Calculated properties

formula  space group  method  magnetic moment [μB/atom]
K3 N3 Os1  Cmcm, #63  r2SCAN+rVV10  0.00
Ba2 O4 Tc1  Pbam, #55  HSE  0.00
B1 Li1 O3 Sr1  C2/m, #12  HSE  0.00
thallium iodide (TlI)  I4₁md, #109  r2SCAN+rVV10  0.00
antiperovskite Rb3AuO  Pm-3m  r2SCAN+rVV10  0.00
Ba2 La1 O6 U1  Fm3̄m, #225  r2SCAN+U  0.00
Hf3Bi  P-3m1  r2SCAN+rVV10  0.00
Ag1 Ge1 Sb1 Th1  P4/nmm, #129  r²SCAN  0.00
As2 Co2 Fe1 V1  Pmn2₁, #31  r²SCAN  0.00
dicalcium hexaborate (Ca₂B₆O₁₁)  P4bm, #100  r²SCAN  0.00
Ba3 Li4 N6 Si2  C2/m, #12  r²SCAN  0.00
B2 Be2 Ca1 Co4  P4̄, #81  r²SCAN  0.00
Cr2 F5 Tl1  Immm, #71  r2SCAN+U  0.00
Co2 Fe1 P2  C2/m, #12  GGA-PBE  0.00
C1 Re2 Si2 Y1  P4/mmm, #123  r²SCAN  0.00
nickel phosphorus trisulfide (NiPS₃)  C2/m, #12  r2SCAN+rVV10  0.00